Simulation summary

Ba2MgS2Br2 (I4/mmm, No. 139), (100) biaxial strain, ε = +2% by PET-OMat-S (machine-learned potential) -> E_strain 4.737 meV per atom, average in-plane stress (σ_xx + σ_yy)/2 (tensile > 0) 1.207 GPa
Ga7N2P2As3 (R3m), -0.75% biaxial strain in the (0001) plane by HSE06 hybrid DFT -> E_strain 1.314 meV per atom, average in-plane stress (σ_xx + σ_yy)/2 (tensile > 0) -1.522 GPa